Computed values

[r2SCAN+rVV10] bare β-Si3N4(0001), surface Si atom (bonded to 3 N, and to N of the adsorbate; 0.2 Å below the adsorbate-free surface's top heavy atom) beside intact adsorbed SiMe3(NHSiMe3), coverage 0.67 per nm² (remark: the surface is metastable, as it has a lower form; at best metastable, as a reacted form is lower): shortest bond length Si-N = 1.63 Å, longest bond length Si-N = 1.82 Å, bond length Si-N (to the adsorbate) = 1.89 Å